Relaxed structures from a DFT study of Pd at the Σ5 (001) twist grain boundary in fcc Rh

They can include metastable forms and reference structures, such as a clean host or a free molecule. Learned potentials proposed many of the starting structures, and made any amorphous part.

A periodic cell (PdRh149), relaxed in r2SCAN with the first 20 atoms held:
150
Lattice="6.0093 6.0093 0 -6.0093 6.0093 0 -1.7949 2.9904 29.013" pbc="T T T"
Rh 1.199 3.612 0.053
Rh 1.199 9.621 0.053
Rh -1.803 6.61 1.849
Rh 4.206 6.611 1.849
Rh 0.623 1.818 2.097
Rh -0.586 4.186 2.097
Rh -4.228 5.393 2.096
Rh 1.781 5.392 2.096
Rh 0.623 7.827 2.097
Rh -3.02 9.035 2.098
Rh 2.989 9.035 2.098
Rh -0.586 10.195 2.097
Rh -1.814 4.178 28.816
Rh -4.18 5.386 28.814
Rh -3.021 7.82 28.818
Rh 2.988 7.82 28.818
Rh -5.389 9.029 28.817
Rh 0.62 9.029 28.817
Rh -1.814 10.187 28.816
Rh -4.18 11.394 28.814
Rh -1.206 2.391 3.913
Rh -2.401 4.822 3.916
Rh 3.609 4.822 3.915
Rh -0.013 6.012 3.915
Rh -3.595 7.207 3.915
Rh 2.414 7.206 3.915
Rh -1.206 8.401 3.913
Rh -0.013 12.021 3.916
Rh 1.203 3.607 3.954
Rh 1.203 9.616 3.953
Rh 0.599 1.796 5.827
Rh -0.609 4.209 5.827
Rh -4.205 5.416 5.831
Rh 1.805 5.416 5.831
Rh -1.803 6.61 5.827
Rh 4.206 6.61 5.827
Rh 0.599 7.805 5.826
Rh -2.998 9.012 5.826
Rh 3.011 9.012 5.826
Rh -0.609 10.218 5.826
Rh -1.197 2.404 7.723
Rh 1.196 3.608 7.729
Rh -2.412 4.804 7.725
Rh -0.001 6.011 7.727
Rh -3.6 7.218 7.728
Rh 2.408 7.217 7.726
Rh -1.197 8.414 7.724
Rh 1.195 9.616 7.731
Rh -2.411 10.812 7.727
Rh 0 12.018 7.726
Rh -0.6 4.214 9.627
Rh -4.208 5.411 9.626
Rh 1.801 5.411 9.625
Rh -1.806 6.605 9.623
Rh 4.201 6.606 9.622
Rh -5.404 7.81 9.627
Rh 0.606 7.812 9.628
Rh -3.013 9.017 9.629
Rh 2.997 9.019 9.627
Rh -0.602 10.224 9.629
Rh -1.205 2.405 11.501
Rh 1.203 3.618 11.539
Rh -2.414 4.812 11.537
Rh 0.011 6.006 11.538
Rh -3.613 7.198 11.538
Rh 2.399 7.2 11.536
Rh -1.205 8.414 11.511
Rh 1.207 9.63 11.541
Rh -2.416 10.826 11.538
Rh 0.009 12.019 11.537
Rh -1.792 6.611 13.349
Rh 0.6 7.828 13.348
Rh -3.005 9.002 13.347
Rh -0.616 10.219 13.349
Rh -0.622 4.191 13.361
Rh 4.223 6.63 13.361
Rh -5.428 7.836 13.362
Rh 3.022 8.995 13.36
Rh -4.208 5.409 13.602
Rh 1.802 5.409 13.601
Rh -1.199 2.396 15.409
Pd -1.2 8.407 15.38
Rh -2.419 5.959 15.646
Rh 1.248 7.185 15.642
Rh -3.647 9.626 15.645
Rh 0.022 10.852 15.649
Rh 0.017 4.824 15.659
Rh -4.781 7.188 15.655
Rh 2.382 9.623 15.658
Rh -2.414 11.986 15.658
Rh -1.798 4.185 17.475
Rh -4.204 5.401 17.513
Rh 1.805 5.401 17.512
Rh -0.598 6.61 17.481
Rh -2.997 7.806 17.483
Rh 3.021 7.808 17.476
Rh -5.419 9.003 17.477
Rh 0.599 9.005 17.483
Rh -1.801 10.201 17.482
Rh -0.601 12.626 17.475
Rh -1.198 2.396 19.393
Rh -0.005 4.798 19.387
Rh -2.392 6.006 19.387
Rh -4.808 7.21 19.389
Rh 1.202 7.211 19.39
Rh -1.198 8.405 19.387
Rh -3.6 9.599 19.388
Rh 2.41 9.6 19.387
Rh -0.007 10.807 19.388
Rh -2.393 12.014 19.387
Rh -1.808 4.199 21.285
Rh -4.203 5.402 21.288
Rh 1.806 5.402 21.289
Rh -0.593 6.603 21.291
Rh -3.002 7.799 21.286
Rh 3.009 7.796 21.285
Rh -5.407 9.015 21.285
Rh 0.604 9.011 21.286
Rh -1.804 10.21 21.286
Rh -0.589 12.614 21.29
Rh 0.009 4.8 23.189
Rh -2.4 5.996 23.188
Rh -4.804 7.21 23.189
Rh 1.205 7.21 23.188
Rh -7.214 8.406 23.183
Rh -1.205 8.405 23.184
Rh -3.603 9.607 23.185
Rh 2.406 9.607 23.186
Rh 0.009 10.81 23.188
Rh -2.4 12.006 23.189
Rh -1.79 4.201 25.086
Rh -4.205 5.409 25.087
Rh -0.599 6.603 25.084
Rh -2.999 7.799 25.084
Rh 3.01 7.798 25.084
Rh -5.413 9.004 25.086
Rh 0.597 9.004 25.086
Rh -1.79 10.21 25.086
Rh -4.205 11.418 25.087
Rh -0.599 12.613 25.084
Rh 0.001 4.814 26.999
Rh -2.387 6.007 26.998
Rh -4.817 7.2 26.998
Rh 1.192 7.2 26.999
Rh -7.204 8.393 27
Rh -1.195 8.393 27
Rh -3.601 9.607 26.961
Rh 2.408 9.608 26.961
Rh 0 10.823 27
Rh -2.388 12.016 26.998

A periodic cell (PdRh149), relaxed in r2SCAN with the first 20 atoms held:
150
Lattice="6.0093 6.0093 0 -6.0093 6.0093 0 -1.7949 2.9904 29.013" pbc="T T T"
Rh 1.199 3.612 0.053
Rh 1.199 9.621 0.053
Rh -1.803 6.61 1.849
Rh 4.206 6.611 1.849
Rh 0.623 1.818 2.097
Rh -0.586 4.186 2.097
Rh -4.228 5.393 2.096
Rh 1.781 5.392 2.096
Rh 0.623 7.827 2.097
Rh -3.02 9.035 2.098
Rh 2.989 9.035 2.098
Rh -0.586 10.195 2.097
Rh -1.814 4.178 28.816
Rh -4.18 5.386 28.814
Rh -3.021 7.82 28.818
Rh 2.988 7.82 28.818
Rh -5.389 9.029 28.817
Rh 0.62 9.029 28.817
Rh -1.814 10.187 28.816
Rh -4.18 11.394 28.814
Rh -1.207 2.391 3.912
Rh -2.401 4.822 3.915
Rh 3.608 4.822 3.915
Rh -0.013 6.012 3.915
Rh -3.596 7.206 3.915
Rh 2.413 7.207 3.916
Rh -1.207 8.401 3.912
Rh -0.013 12.022 3.916
Rh 1.203 3.606 3.953
Rh 1.203 9.616 3.953
Rh 0.598 1.796 5.826
Rh -0.61 4.209 5.826
Rh -4.205 5.416 5.832
Rh 1.804 5.417 5.832
Rh -1.804 6.61 5.826
Rh 4.206 6.61 5.827
Rh 0.598 7.806 5.826
Rh -2.998 9.012 5.826
Rh 3.011 9.012 5.825
Rh -0.61 10.218 5.825
Rh -1.198 2.404 7.723
Rh 1.194 3.607 7.73
Rh -2.413 4.801 7.727
Rh -0.003 6.01 7.726
Rh -3.598 7.217 7.728
Rh 2.407 7.218 7.727
Rh -1.198 8.414 7.723
Rh 1.191 9.617 7.731
Rh -2.412 10.813 7.726
Rh -0.001 12.022 7.727
Rh -0.602 4.216 9.627
Rh -4.21 5.411 9.624
Rh 1.8 5.411 9.63
Rh -1.808 6.605 9.623
Rh 4.201 6.604 9.622
Rh -5.404 7.811 9.628
Rh 0.607 7.811 9.627
Rh -3.015 9.019 9.628
Rh 2.995 9.019 9.628
Rh -0.602 10.224 9.628
Rh -1.206 2.405 11.501
Rh 1.199 3.613 11.533
Rh -2.417 4.813 11.537
Rh 0.003 6.012 11.531
Rh -3.611 7.198 11.537
Rh 2.4 7.206 11.53
Rh -1.206 8.414 11.501
Rh 1.202 9.63 11.54
Rh -2.41 10.82 11.53
Rh 0.01 12.019 11.538
Rh -0.646 4.191 13.369
Rh -1.784 6.627 13.357
Rh 4.243 6.631 13.369
Rh -5.427 7.839 13.357
Rh 0.579 7.858 13.37
Rh -2.988 8.973 13.367
Rh 3.018 8.992 13.355
Rh -0.627 10.204 13.357
Rh -4.209 5.41 13.604
Pd 1.8 5.409 13.632
Rh -1.201 2.397 15.409
Rh -1.202 8.406 15.412
Rh 0 4.814 15.669
Rh -2.419 5.981 15.654
Rh -4.785 7.186 15.65
Rh 1.217 7.204 15.663
Rh -3.62 9.608 15.665
Rh 2.383 9.626 15.653
Rh 0.019 10.83 15.656
Rh -2.401 11.998 15.667
Rh -1.8 4.187 17.476
Rh -4.205 5.401 17.513
Rh 1.804 5.401 17.503
Rh -0.605 6.617 17.474
Rh -2.993 7.808 17.477
Rh 3.019 7.812 17.475
Rh -5.42 9 17.476
Rh 0.592 9.003 17.478
Rh -1.797 10.194 17.474
Rh -0.602 12.624 17.476
Rh -1.199 2.396 19.392
Rh -0.007 4.8 19.387
Rh -2.396 6.006 19.388
Rh -4.809 7.21 19.39
Rh 1.202 7.21 19.389
Rh -1.199 8.406 19.392
Rh -3.603 9.601 19.387
Rh 2.409 9.601 19.389
Rh -0.006 10.807 19.388
Rh -2.395 12.013 19.387
Rh -1.806 4.199 21.287
Rh -4.205 5.402 21.289
Rh 1.805 5.402 21.288
Rh -0.593 6.603 21.29
Rh -3.002 7.8 21.287
Rh 3.006 7.799 21.285
Rh -5.407 9.013 21.285
Rh 0.601 9.012 21.287
Rh -1.807 10.209 21.285
Rh -0.594 12.613 21.291
Rh 0.008 4.801 23.188
Rh -2.401 5.997 23.188
Rh -4.806 7.211 23.188
Rh 1.204 7.21 23.189
Rh -7.215 8.406 23.184
Rh -1.206 8.406 23.184
Rh -3.604 9.608 23.186
Rh 2.406 9.607 23.185
Rh 0.008 10.81 23.188
Rh -2.401 12.006 23.189
Rh -1.791 4.201 25.086
Rh -4.206 5.409 25.086
Rh -0.599 6.603 25.084
Rh -3 7.798 25.084
Rh 3.009 7.798 25.084
Rh -5.413 9.005 25.086
Rh 0.595 9.004 25.086
Rh -1.791 10.21 25.086
Rh -4.206 11.419 25.086
Rh -0.6 12.613 25.083
Rh 0 4.814 26.999
Rh -2.388 6.006 26.998
Rh -4.817 7.2 26.999
Rh 1.192 7.2 26.999
Rh -7.204 8.393 27
Rh -1.195 8.393 27
Rh -3.602 9.607 26.961
Rh 2.407 9.608 26.961
Rh 0 10.823 26.999
Rh -2.388 12.016 26.998

A periodic cell (PdRh149), relaxed in r2SCAN with the first 20 atoms held:
150
Lattice="6.0093 6.0093 0 -6.0093 6.0093 0 -1.7949 2.9904 29.013" pbc="T T T"
Rh 1.199 3.612 0.053
Rh 1.199 9.621 0.053
Rh -1.803 6.61 1.849
Rh 4.206 6.611 1.849
Rh 0.623 1.818 2.097
Rh -0.586 4.186 2.097
Rh -4.228 5.393 2.096
Rh 1.781 5.392 2.096
Rh 0.623 7.827 2.097
Rh -3.02 9.035 2.098
Rh 2.989 9.035 2.098
Rh -0.586 10.195 2.097
Rh -1.814 4.178 28.816
Rh -4.18 5.386 28.814
Rh -3.021 7.82 28.818
Rh 2.988 7.82 28.818
Rh -5.389 9.029 28.817
Rh 0.62 9.029 28.817
Rh -1.814 10.187 28.816
Rh -4.18 11.394 28.814
Rh -1.209 2.392 3.913
Rh -2.403 4.822 3.915
Rh 3.606 4.822 3.915
Rh -0.016 6.013 3.915
Rh -3.598 7.207 3.915
Rh 2.411 7.207 3.915
Rh -1.209 8.401 3.913
Rh -0.015 12.022 3.915
Rh 1.2 3.607 3.953
Rh 1.201 9.616 3.953
Rh 0.594 1.797 5.825
Rh -0.614 4.21 5.825
Rh -4.209 5.418 5.831
Rh 1.8 5.418 5.831
Rh -1.808 6.611 5.827
Rh 4.202 6.61 5.826
Rh 0.594 7.806 5.826
Rh -3.003 9.014 5.825
Rh 3.007 9.013 5.825
Rh -0.614 10.219 5.825
Rh -1.204 2.405 7.723
Rh 1.186 3.609 7.728
Rh -2.419 4.805 7.725
Rh -0.008 6.012 7.726
Rh -3.608 7.221 7.726
Rh 2.403 7.219 7.727
Rh -1.203 8.415 7.723
Rh 1.189 9.618 7.729
Rh -2.419 10.814 7.725
Rh -0.008 12.021 7.726
Rh -0.611 4.216 9.627
Rh -4.218 5.413 9.627
Rh 1.791 5.412 9.625
Rh -1.817 6.604 9.62
Rh 4.194 6.608 9.622
Rh -5.412 7.815 9.628
Rh 0.598 7.813 9.625
Rh -3.024 9.02 9.625
Rh 2.987 9.02 9.627
Rh -0.61 10.23 9.625
Rh -1.218 2.409 11.505
Rh 1.193 3.619 11.541
Rh -2.427 4.816 11.541
Rh -0.003 6.008 11.535
Rh -3.622 7.199 11.538
Rh 2.388 7.2 11.539
Rh -1.222 8.42 11.49
Rh 1.194 9.636 11.538
Rh -2.426 10.827 11.536
Rh -0.001 12.023 11.54
Rh 0.549 7.856 13.314
Rh -0.634 4.197 13.364
Rh -1.792 6.632 13.358
Rh 4.208 6.633 13.359
Rh -5.437 7.837 13.364
Rh -3 8.992 13.353
Rh 2.999 8.993 13.361
Rh -0.639 10.209 13.365
Rh -4.217 5.414 13.603
Rh 1.796 5.395 13.576
Rh -1.188 2.393 15.409
Rh -1.214 8.41 15.406
Rh -4.767 7.183 15.649
Pd 1.266 7.184 15.607
Rh 0.03 4.798 15.663
Rh -2.397 5.975 15.657
Rh -3.613 9.622 15.658
Rh 2.41 9.637 15.662
Rh 0.043 10.817 15.662
Rh -2.369 11.966 15.654
Rh -1.782 4.181 17.477
Rh -4.185 5.401 17.517
Rh 1.827 5.391 17.522
Rh -0.598 6.606 17.487
Rh -2.974 7.806 17.474
Rh 3.055 7.805 17.494
Rh -5.403 8.996 17.477
Rh 0.61 9.001 17.488
Rh -1.78 10.184 17.474
Rh -0.582 12.617 17.476
Rh -1.181 2.392 19.392
Rh 0.01 4.797 19.389
Rh -2.381 6.002 19.391
Rh -4.793 7.207 19.393
Rh 1.217 7.205 19.385
Rh -1.182 8.399 19.391
Rh -3.586 9.597 19.387
Rh 2.423 9.593 19.389
Rh 0.009 10.801 19.386
Rh -2.379 12.009 19.388
Rh -1.793 4.195 21.289
Rh -4.186 5.399 21.286
Rh 1.817 5.397 21.291
Rh -0.58 6.6 21.292
Rh -2.991 7.8 21.286
Rh 3.02 7.794 21.288
Rh -5.398 9.007 21.284
Rh 0.615 9.009 21.287
Rh -1.793 10.205 21.288
Rh -0.578 12.604 21.29
Rh 0.018 4.797 23.189
Rh -2.39 5.993 23.19
Rh -4.796 7.207 23.188
Rh 1.214 7.207 23.189
Rh -7.205 8.403 23.186
Rh -1.196 8.402 23.185
Rh -3.593 9.604 23.188
Rh 2.416 9.604 23.186
Rh 0.018 10.806 23.19
Rh -2.39 12.003 23.189
Rh -1.784 4.199 25.088
Rh -4.199 5.407 25.086
Rh -0.592 6.602 25.084
Rh -2.993 7.796 25.084
Rh 3.017 7.795 25.084
Rh -5.406 9.002 25.086
Rh 0.603 9.002 25.086
Rh -1.784 10.208 25.088
Rh -4.199 11.416 25.087
Rh -0.592 12.611 25.084
Rh 0.004 4.813 27
Rh -2.384 6.005 26.998
Rh -4.814 7.199 26.999
Rh 1.196 7.199 26.999
Rh -7.201 8.392 27
Rh -1.191 8.391 27.001
Rh -3.598 9.607 26.961
Rh 2.41 9.606 26.961
Rh 0.004 10.822 26.999
Rh -2.384 12.015 26.999

A periodic cell (PdRh149), relaxed in r2SCAN with the first 20 atoms held:
150
Lattice="6.0093 6.0093 0 -6.0093 6.0093 0 -1.7949 2.9904 29.013" pbc="T T T"
Rh 1.199 3.612 0.053
Rh 1.199 9.621 0.053
Rh -1.803 6.61 1.849
Rh 4.206 6.611 1.849
Rh 0.623 1.818 2.097
Rh -0.586 4.186 2.097
Rh -4.228 5.393 2.096
Rh 1.781 5.392 2.096
Rh 0.623 7.827 2.097
Rh -3.02 9.035 2.098
Rh 2.989 9.035 2.098
Rh -0.586 10.195 2.097
Rh -1.814 4.178 28.816
Rh -4.18 5.386 28.814
Rh -3.021 7.82 28.818
Rh 2.988 7.82 28.818
Rh -5.389 9.029 28.817
Rh 0.62 9.029 28.817
Rh -1.814 10.187 28.816
Rh -4.18 11.394 28.814
Rh -1.207 2.389 3.913
Rh -2.401 4.819 3.915
Rh 3.608 4.819 3.915
Rh -0.013 6.009 3.915
Rh -3.596 7.204 3.915
Rh 2.414 7.204 3.915
Rh -1.207 8.398 3.912
Rh -0.013 12.019 3.915
Rh 1.202 3.604 3.953
Rh 1.203 9.613 3.953
Rh 0.598 1.79 5.826
Rh -0.61 4.204 5.826
Rh -4.206 5.411 5.831
Rh 1.804 5.411 5.831
Rh -1.803 6.605 5.826
Rh 4.205 6.605 5.826
Rh 0.599 7.8 5.825
Rh -2.999 9.006 5.825
Rh 3.011 9.007 5.825
Rh -0.61 10.213 5.825
Rh -1.198 2.397 7.723
Rh 1.193 3.599 7.729
Rh -2.412 4.796 7.725
Rh -0.002 6.003 7.726
Rh -3.602 7.21 7.727
Rh 2.408 7.209 7.726
Rh -1.197 8.405 7.723
Rh 1.194 9.609 7.729
Rh -2.413 10.803 7.724
Rh -0.004 12.011 7.725
Rh -0.603 4.205 9.626
Rh -4.21 5.4 9.627
Rh 1.801 5.4 9.625
Rh -1.809 6.595 9.622
Rh 4.201 6.593 9.62
Rh -5.402 7.8 9.625
Rh 0.604 7.802 9.627
Rh -3.014 9.007 9.627
Rh 2.991 9.007 9.626
Rh -0.604 10.214 9.628
Rh -1.21 2.386 11.49
Rh 1.207 3.605 11.537
Rh -2.423 4.803 11.535
Rh 0.01 5.997 11.539
Rh -3.613 7.187 11.541
Rh 2.395 7.187 11.536
Rh -1.208 8.4 11.505
Rh 1.2 9.617 11.542
Rh -2.414 10.81 11.539
Rh 0.011 12.005 11.538
Rh -0.642 4.157 13.313
Rh -1.783 6.605 13.363
Rh 4.227 6.615 13.355
Rh -5.43 7.827 13.358
Rh 0.579 7.82 13.359
Rh -2.993 8.982 13.362
Rh 3.016 8.977 13.363
Rh -0.624 10.191 13.364
Rh -4.211 5.398 13.603
Rh 1.815 5.402 13.578
Rh -1.204 2.378 15.407
Rh -1.195 8.412 15.409
Pd 0.023 4.857 15.612
Rh -2.429 6.002 15.661
Rh -4.778 7.203 15.654
Rh 1.25 7.229 15.652
Rh -3.6 9.63 15.66
Rh 2.397 9.642 15.661
Rh 0.024 10.843 15.654
Rh -2.413 11.998 15.658
Rh -1.797 4.201 17.487
Rh -4.204 5.416 17.517
Rh 1.817 5.416 17.522
Rh -0.599 6.645 17.493
Rh -2.984 7.82 17.478
Rh 3.032 7.822 17.474
Rh -5.405 9.003 17.488
Rh 0.601 9.017 17.477
Rh -1.791 10.205 17.475
Rh -0.598 12.638 17.473
Rh -1.191 2.408 19.39
Rh 0 4.81 19.383
Rh -2.386 6.016 19.39
Rh -4.803 7.22 19.393
Rh 1.208 7.221 19.389
Rh -1.192 8.418 19.392
Rh -3.598 9.612 19.39
Rh 2.416 9.611 19.386
Rh -0.002 10.818 19.391
Rh -2.389 12.025 19.387
Rh -1.801 4.208 21.287
Rh -4.201 5.416 21.286
Rh 1.811 5.411 21.29
Rh -0.586 6.612 21.293
Rh -2.996 7.808 21.289
Rh 3.012 7.808 21.287
Rh -5.403 9.021 21.288
Rh 0.612 9.023 21.285
Rh -1.8 10.214 21.285
Rh -0.592 12.62 21.291
Rh 0.012 4.807 23.189
Rh -2.396 6.003 23.189
Rh -4.801 7.217 23.19
Rh 1.208 7.218 23.189
Rh -7.211 8.412 23.185
Rh -1.202 8.412 23.186
Rh -3.599 9.614 23.186
Rh 2.411 9.614 23.187
Rh 0.012 10.816 23.188
Rh -2.396 12.013 23.19
Rh -1.788 4.206 25.086
Rh -4.203 5.413 25.086
Rh -0.596 6.608 25.084
Rh -2.997 7.802 25.085
Rh 3.012 7.803 25.087
Rh -5.411 9.009 25.086
Rh 0.599 9.009 25.086
Rh -1.788 10.215 25.086
Rh -4.203 11.423 25.087
Rh -0.596 12.617 25.084
Rh 0.001 4.816 27
Rh -2.386 6.009 26.998
Rh -4.815 7.202 26.998
Rh 1.193 7.202 26.999
Rh -7.202 8.395 27
Rh -1.194 8.395 26.999
Rh -3.601 9.61 26.961
Rh 2.409 9.61 26.961
Rh 0.002 10.826 27
Rh -2.386 12.018 26.998

A periodic cell (PdRh149), relaxed in r2SCAN with the first 20 atoms held:
150
Lattice="6.0093 6.0093 0 -6.0093 6.0093 0 -1.7949 2.9904 29.013" pbc="T T T"
Rh 1.199 3.612 0.053
Rh 1.199 9.621 0.053
Rh -1.803 6.61 1.849
Rh 4.206 6.611 1.849
Rh 0.623 1.818 2.097
Rh -0.586 4.186 2.097
Rh -4.228 5.393 2.096
Rh 1.781 5.392 2.096
Rh 0.623 7.827 2.097
Rh -3.02 9.035 2.098
Rh 2.989 9.035 2.098
Rh -0.586 10.195 2.097
Rh -1.814 4.178 28.816
Rh -4.18 5.386 28.814
Rh -3.021 7.82 28.818
Rh 2.988 7.82 28.818
Rh -5.389 9.029 28.817
Rh 0.62 9.029 28.817
Rh -1.814 10.187 28.816
Rh -4.18 11.394 28.814
Rh -1.206 2.393 3.913
Rh -2.401 4.825 3.913
Rh 3.609 4.825 3.914
Rh -0.013 6.015 3.916
Rh -3.596 7.21 3.915
Rh 2.413 7.209 3.915
Rh -1.206 8.403 3.913
Rh -0.012 12.024 3.915
Rh 1.202 3.61 3.953
Rh 1.203 9.618 3.953
Rh 0.598 1.801 5.826
Rh -0.61 4.215 5.826
Rh -4.205 5.421 5.831
Rh 1.804 5.422 5.83
Rh -1.804 6.615 5.826
Rh 4.205 6.615 5.826
Rh 0.599 7.811 5.827
Rh -2.998 9.017 5.826
Rh 3.011 9.018 5.824
Rh -0.61 10.224 5.825
Rh -1.198 2.412 7.721
Rh 1.192 3.615 7.728
Rh -2.412 4.811 7.725
Rh -0.006 6.02 7.728
Rh -3.601 7.226 7.726
Rh 2.407 7.222 7.729
Rh -1.196 8.426 7.726
Rh 1.199 9.623 7.73
Rh -2.413 10.82 7.723
Rh -0.001 12.027 7.725
Rh -0.602 4.224 9.628
Rh -4.211 5.422 9.627
Rh 1.8 5.423 9.625
Rh -1.81 6.614 9.624
Rh 4.204 6.615 9.621
Rh -5.404 7.821 9.632
Rh 0.607 7.821 9.625
Rh -3.017 9.028 9.627
Rh 2.996 9.028 9.629
Rh -0.601 10.233 9.624
Rh -1.211 2.42 11.491
Rh 1.205 3.649 11.522
Rh -2.423 4.827 11.539
Rh 0.006 6.024 11.537
Rh -3.607 7.213 11.526
Rh 2.397 7.208 11.538
Rh -1.2 8.428 11.497
Rh 1.205 9.64 11.542
Rh -2.416 10.834 11.535
Rh 0.003 12.017 11.527
Rh -0.642 4.235 13.36
Rh -1.795 6.646 13.355
Rh 4.204 6.634 13.356
Rh 0.583 7.848 13.364
Pd -5.425 7.872 13.405
Rh -2.971 9.016 13.352
Rh 3.023 9.003 13.355
Rh -0.624 10.217 13.358
Rh -4.198 5.389 13.606
Rh 1.802 5.415 13.604
Rh -1.211 2.384 15.437
Rh -1.192 8.391 15.41
Rh 1.23 7.17 15.649
Rh 0.026 4.8 15.659
Rh -2.407 5.958 15.651
Rh -4.76 7.146 15.698
Rh -3.625 9.596 15.651
Rh 2.383 9.606 15.66
Rh 0.025 10.818 15.659
Rh -2.41 11.972 15.652
Rh -1.791 4.169 17.477
Rh -4.195 5.378 17.523
Rh 1.812 5.382 17.509
Rh -0.594 6.599 17.473
Rh -2.979 7.793 17.478
Rh 3.022 7.791 17.475
Rh -5.414 8.986 17.475
Rh 0.594 8.985 17.476
Rh -1.793 10.178 17.471
Rh -0.6 12.606 17.478
Rh -1.194 2.381 19.392
Rh 0 4.785 19.388
Rh -2.386 5.99 19.39
Rh -4.802 7.196 19.392
Rh 1.208 7.196 19.389
Rh -1.193 8.39 19.391
Rh -3.595 9.586 19.388
Rh 2.413 9.584 19.39
Rh -0.003 10.792 19.39
Rh -2.39 11.999 19.389
Rh -1.801 4.187 21.287
Rh -4.2 5.39 21.289
Rh 1.809 5.39 21.289
Rh -0.588 6.592 21.291
Rh -2.998 7.788 21.287
Rh 3.012 7.785 21.288
Rh -5.403 9.001 21.286
Rh 0.608 8.999 21.287
Rh -1.801 10.197 21.287
Rh -0.588 12.601 21.291
Rh 0.011 4.791 23.189
Rh -2.397 5.988 23.189
Rh -4.802 7.201 23.189
Rh 1.208 7.201 23.189
Rh -7.211 8.396 23.185
Rh -1.202 8.396 23.184
Rh -3.6 9.598 23.186
Rh 2.41 9.598 23.186
Rh 0.012 10.8 23.189
Rh -2.396 11.996 23.19
Rh -1.788 4.194 25.087
Rh -4.203 5.403 25.086
Rh -0.597 6.597 25.084
Rh -2.997 7.792 25.085
Rh 3.012 7.792 25.085
Rh -5.411 8.998 25.087
Rh 0.599 8.998 25.086
Rh -1.788 10.204 25.086
Rh -4.203 11.412 25.086
Rh -0.596 12.606 25.084
Rh 0.002 4.811 26.999
Rh -2.386 6.003 26.998
Rh -4.816 7.197 26.999
Rh 1.194 7.197 26.999
Rh -7.203 8.389 27
Rh -1.193 8.389 27
Rh -3.6 9.604 26.961
Rh 2.409 9.605 26.961
Rh 0.002 10.82 26.999
Rh -2.386 12.013 26.998
